First-principles data

Within rSCAN, TiPdNiGa in F-43m (remark: doubtful: it includes the strain energy of another functional's geometry) is found to have a formation enthalpy of -0.59 eV atom⁻¹.